Simulation summary

La2BiN (space group P4/nmm), r2SCAN structure / r2SCAN + Boltzmann transport with a constant mean free path (remark: this method missed its lab check; without dispersion, so weakly bound layers or chains may lie too far apart; its Fermi surface is small, so slight doping could change this greatly; it has a gap, or nearly one, in some functional, so may be no metal; the bands' parts of the mean Hall coefficient nearly cancel, so unequal scattering could change even its sign) / 1/(e·abs(mean RH)) at 295 K: 0.0568 ×10²² cm⁻³ / 295 K Hall mobility per nm of MFP: 2.61 cm²/Vs
ZrCo₆Ge₆ (space group P6/mmm), cell and coordinates from the r²SCAN meta-GGA / r2SCAN with spin–orbit coupling + Boltzmann transport with a constant mean free path (remark: the same calculation in r2SCAN missed its lab check; so anisotropic that a polycrystal's value can lie far from the mean) / 1/(e·abs(mean RH)) at 295 K: 2.81 ×10²² cm⁻³ / 295 K Hall mobility per nm of MFP: 1.44 cm²/Vs
YPdSn (space group Pnma), r2SCAN structure, axes b < a < c / HSE06 + Boltzmann transport with a constant mean free path (remark: the same calculation in r2SCAN missed its lab check) / 1/(e·abs(mean RH)) at 295 K: 2.13 ×10²² cm⁻³ / 295 K Hall mobility per nm of MFP: 1.54 cm²/Vs
La₃V₂N₆ (space group I4/mmm), cell and coordinates from the r²SCAN meta-GGA / HSE06 + Boltzmann transport with a constant mean free path (remark: the same calculation in r2SCAN missed its lab check; so anisotropic that a polycrystal's value can lie far from the mean; numerically unsure, as it hardly conducts in one direction) / 1/(e·abs(mean RH)) at 295 K: 0.820 ×10²² cm⁻³
LaNiSi (space group I4₁md), cell and coordinates from the r²SCAN meta-GGA / HSE06 + Boltzmann transport with a constant mean free path (remark: the same calculation in r2SCAN missed its lab check) / 1/(e·abs(mean RH)) at 295 K: 2.84 ×10²² cm⁻³ / 295 K Hall mobility per nm of MFP: 1.08 cm²/Vs
body-centered cubic elemental rubidium, cell and coordinates from the r²SCAN meta-GGA / LAK + Boltzmann transport with a constant mean free path (remark: the same calculation in r2SCAN missed its lab check) / 1/(e·abs(mean RH)) at 295 K: 1.05 ×10²² cm⁻³ / 295 K Hall mobility per nm of MFP: 2.24 cm²/Vs
LaCo₂B₂ (space group I4/mmm), cell and coordinates from the r²SCAN meta-GGA / LAK + Boltzmann transport with a constant mean free path (remark: the same calculation in r2SCAN missed its lab check) / 1/(e·abs(mean RH)) at 295 K: 2.86 ×10²² cm⁻³ / 295 K Hall mobility per nm of MFP: 1.45 cm²/Vs
HfNi₂Si₂ (space group I4/mmm), cell and coordinates from the r²SCAN meta-GGA / PBEsol + Boltzmann transport with a constant mean free path (remark: the same calculation in r2SCAN missed its lab check) / 1/(e·abs(mean RH)) at 295 K: 8.43 ×10²² cm⁻³ / 295 K Hall mobility per nm of MFP: 0.765 cm²/Vs
hexagonal trinickel nitride, cell and coordinates from the r²SCAN meta-GGA / PBEsol + Boltzmann transport with a constant mean free path (remark: the same calculation in r2SCAN missed its lab check; so anisotropic that a polycrystal's value can lie far from the mean) / 1/(e·abs(mean RH)) at 295 K: 2.35 ×10²² cm⁻³ / 295 K Hall mobility per nm of MFP: 1.83 cm²/Vs
chromium tetraboride (space group Pnnm), after r2SCAN structural relaxation, unit cell with c < a < b / LAK + Boltzmann transport with a constant mean free path (remark: the same calculation in r2SCAN missed its lab check; so anisotropic that a polycrystal's value can lie far from the mean) / 1/(e·abs(mean RH)) at 295 K: 0.786 ×10²² cm⁻³ / 295 K Hall mobility per nm of MFP: 1.79 cm²/Vs
CrB-type vanadium monoboride (space group Cmcm), after r2SCAN structural relaxation, unit cell with c < a < b / HSE06 + Boltzmann transport with a constant mean free path (remark: the same calculation in r2SCAN missed its lab check) / 1/(e·abs(mean RH)) at 295 K: 0.858 ×10²² cm⁻³ / 295 K Hall mobility per nm of MFP: 5.01 cm²/Vs
Lu₃Ru₂Ge₃ (space group Cmcm), r2SCAN-optimized geometry with lattice parameters a < b < c / LAK + Boltzmann transport with a constant mean free path (remark: the same calculation in r2SCAN missed its lab check; so anisotropic that a polycrystal's value can lie far from the mean) / 1/(e·abs(mean RH)) at 295 K: 0.983 ×10²² cm⁻³ / 295 K Hall mobility per nm of MFP: 1.91 cm²/Vs